Simulation summary

[DFT-HSE06] beta-Ga2O3 (space group C2/m), Al on Ga's site next to S on O's site (remark: Al_Ga–S_O(+6) can rearrange into a lower defect; Al_Ga–S_O(+6) may not be converged; the host may rearrange around Al_Ga–S_O(+6); S_O(+4) may not be converged; the host may rearrange around S_O(+4)): binding energy (positive if they attract) (Fermi level at the host's own trapped hole's level) = 0.54 eV
[DFT-HSE06] C10H16CaCuO10 (space group P-1): calculated layer band gap = 4.18 eV
[DFT-r2SCAN] Ga0.633B0.367N (space group P63mc), chemically disordered alloy (remark: The cell didn't keep the structure that is given, since its atoms lie 0.28 Å (rms) from their sites, so its values are those of a distorted form): volume = 9 Å³ per atom
[DFT-r2SCAN] ZnSr2Ge2O7 melilite, (100) face, terminated by half a plane of ZnO over O: filled surface states above valence top = 0.36 eV, empty surface states below conduction bottom = 0.24 eV, tensile surface stress averaged over directions = 0.0 N/m